First-principles data

crystal	theory	V/N [Å³ per atom]
ternary skutterudite Rh2Ge3S3	r²SCAN	18